formula, system, functional, remark, result
a free-standing (-111) film of 3 cation layers cut from monoclinic (P21/c) ZrO2, "in-plane lattice relaxed, with areas as cut, bare", r2SCAN+rVV10, not checked against measurements, "out-of-plane distance between metal-ion layers 1 and 2, numbered from each free surface and averaged over the two 3.209 Å"
vacuum-separated Hf₀.₅Zr₀.₅O₂ (111) slab containing 5 cation layers and constructed from the monoclinic structure (space group P21/c), "cations ordered in alternating Hf and Zr planes, 1 H₂O per surface, in-plane cell area 49 Å²", r2SCAN+rVV10, not checked against measurements; sensitive to the arrangement of H, interlayer separation Δz between cation planes 1 and 2 (plane 1 on the higher-vacuum-level side) 2.833 Å; interlayer separation Δz between cation planes 2 and 3 (plane 1 on the higher-vacuum-level side) 2.832 Å; interlayer separation Δz between cation planes 3 and 4 (plane 1 on the higher-vacuum-level side) 2.834 Å; interlayer separation Δz between cation planes 4 and 5 (plane 1 on the higher-vacuum-level side) 2.830 Å
a free-standing (100) film of 4 cation layers cut from body-centred tetragonal (P42/mnm) AlN, "indexed on a 5.3 × 5.3 × 3.1 Å cell, bare", r2SCAN+rVV10, not checked against measurements, "out-of-plane distance between metal-ion layers 1 and 2, numbered from each free surface and averaged over the two 2.487 Å; out-of-plane distance between metal-ion layers 2 and 3, numbered from each free surface and averaged over the two 2.577 Å"
unsupported (011) thin film of polar orthorhombic HfO₂ (space group Pmn21) with a thickness of 5 metal-atom layers, "indexed on a 3.4 × 5.1 × 3.8 Å cell, with 4 H2O taken up on each face per 43 Å² cell, faces named by its polarization as cut", r2SCAN+rVV10, "not checked against measurements; the film left that phase as it relaxed, and what it became depends on the search", "interplanar spacing of cation planes 1 and 2, indexed from the surface the polarization points toward 3.144 Å; interplanar spacing of cation planes 2 and 3, indexed from the surface the polarization points toward 3.154 Å; interplanar spacing of cation planes 3 and 4, indexed from the surface the polarization points toward 3.150 Å; interplanar spacing of cation planes 4 and 5, indexed from the surface the polarization points toward 3.141 Å"
"substrate-free TiO₂ film (tetragonal rutile, P42/mnm) with (101) orientation and 6 layers of cations", "2×1 supercell, 2 NH₃ adsorbed on each surface per 50 Å² cell", r2SCAN+rVV10, not checked against measurements, "out-of-plane distance between metal-ion layers 1 and 2, numbered from each free surface and averaged over the two 2.373 Å; out-of-plane distance between metal-ion layers 2 and 3, numbered from each free surface and averaged over the two 2.553 Å; out-of-plane distance between metal-ion layers 3 and 4, numbered from each free surface and averaged over the two 2.432 Å"
freestanding GaN thin film with (0001) orientation and 6 cation layers derived from the wurtzite structure (P63mc), "2×2 lateral cell of 35 Å², positive face decorated with NH₂⁻ and negative face with H⁺, 3 per face per cell", r2SCAN+rVV10, not checked against measurements, "interplanar spacing of cation planes 1 and 2, indexed from the surface the polarization points toward 2.601 Å; interplanar spacing of cation planes 2 and 3, indexed from the surface the polarization points toward 2.593 Å; interplanar spacing of cation planes 3 and 4, indexed from the surface the polarization points toward 2.592 Å; interplanar spacing of cation planes 4 and 5, indexed from the surface the polarization points toward 2.592 Å; interplanar spacing of cation planes 5 and 6, indexed from the surface the polarization points toward 2.598 Å"
a free-standing (101) film of 6 cation layers cut from rutile (P42/mnm) GeO2, "2×1 cell, with 1 H2O taken up on each face per 46 Å² cell", r2SCAN+rVV10, not checked against measurements, "out-of-plane distance between metal-ion layers 1 and 2, numbered from each free surface and averaged over the two 2.386 Å; out-of-plane distance between metal-ion layers 2 and 3, numbered from each free surface and averaged over the two 2.418 Å; out-of-plane distance between metal-ion layers 3 and 4, numbered from each free surface and averaged over the two 2.404 Å"
(001) slab in vacuum with 2 cation layers cleaved from bulk θ-Al₂O₃ (space group C2/m), "indices defined for lattice constants 11.8, 2.9, 5.6 Å, nothing adsorbed", r2SCAN+rVV10, "not checked against measurements; the film left that phase as it relaxed, and what it became depends on the search", "out-of-plane distance between metal-ion layers 1 and 2, numbered from each free surface and averaged over the two 2.837 Å"